r2SCAN+rVV10 run on Cd2TeSe (I-42d), face: (1 0 2) finished: contribution of {102} to the surface area of the equilibrium crystal shape (ECS) = 63 %